Within RPBE on r²SCAN geometries, Fe_{N} in niobium nitride (P-6m2) is found to have a Fe site moment, m(Fe) of 0.24 μ_B.